DFT results

At the r2SCAN+rVV10 level, CsMnSe₂ (P6₂22) shows a mean surface energy of the equilibrium shape of 0.29 J/m², a share of the equilibrium shape on its main form of face of 71 %, a flatness of the equilibrium shape of 1, an elongation of the equilibrium shape of 2.73, a sphericity of the equilibrium shape of 0.83 and a formation energy of a 5 nm particle of -0.967 eV per atom.

At the r2SCAN0 level, Y2MgSiO6 (P21/c) shows a formation energy of -3.52 eV per atom.

According to HSE06, BaTiSiO5 (P21/c) has a formation energy of -3.13 eV per atom.

According to r²SCAN, the (312) face of Ho₂Pt (I4/mcm) has a surface energy of 0.98 J/m².